Computed values

| formula | symmetry | theory | D(EF) [per eV per atom] |
|---|---|---|---|
| BiTlRbCs | Imm2, no. 44 | r2SCAN+rVV10 | 0.14 |
| MnFeCoGe | F-43m | DFT-r2SCAN | 0.86 |
| Ti2Pd2Au3 | C2/m | DFT-r2SCAN | 0.55 |
| Co4Ni4Ir | I4/mmm | DFT-r2SCAN | 1.01 |
| Au2PdCa8 | Cm, no. 8 | DFT-r2SCAN | 0.69 |
| ScAgKTe3 | P2_1/m, no. 11 | r2SCAN+rVV10 | 0.30 |
| Ir3Ni5 | P4/mmm, no. 123 | DFT-r2SCAN | 1.21 |
| InMnLa2Se5 | Cmc2_1, no. 36 | r2SCAN+rVV10 | 0.040 |